DFT results

1. NbS2 (R-3m): r2SCAN+rVV10 colour CIELAB (L*) 64, colour CIELAB (a*) 9, colour CIELAB (b*) 24, colour CIELAB (C*) 25
2. orthorhombic InAu (Cmcm): r2SCAN colour CIELAB (L*) 91, colour CIELAB (a*) 0.00, colour CIELAB (b*) -1, colour CIELAB (C*) 1
3. cubic Fe$_2$MnCr (F$\bar{4}$3m): r2SCAN colour CIELAB (L*) 80, colour CIELAB (a*) 5, colour CIELAB (b*) -1, colour CIELAB (C*) 5
4. orthorhombic Pt$_2$MoGe$_2$Si (Pmc2$_1$): r2SCAN colour CIELAB (L*) 74, colour CIELAB (a*) 1, colour CIELAB (b*) 0.00, colour CIELAB (C*) 1